Q: What does DD-PBE0 give for O vacancy in low-density a-InGaZnO4 (density 5.24 g/cm³) (E_F − E_CBM = 0, Δμ = 0 with respect to ½O2) (remark: a learned potential made the glass; not checked against measurements)?
A: The sample-to-sample standard deviation of the lowest-energy-site formation energy, charge state +2 is 0.32 eV and the sample-to-sample standard deviation of the lowest-energy-site formation energy, charge state 0 is 0.19 eV.